DFT results

Within r2SCAN meta-GGA, Si-site P (site 6 of 8) in Sn3GeSi8 in P3m1 (1 in 24) is found to have a cell parameter a of 4.064 angstrom, a c of 19.85 angstrom, a mean distance between the dopant and its 4 nearest neighbours of 2.488 angstrom and a volume change per atom of -0.246 %.
Ti-site Mn in TiNb6Ga in Amm2 (1 in 4) was studied in r2SCAN meta-GGA, where its cell parameter a equals 3.368 angstrom, its cell length b equals 9.105 angstrom, its c equals 9.050 angstrom, its mean distance between the dopant and its 14 nearest neighbours equals 2.971 angstrom and its volume change per atom equals -1.115 %.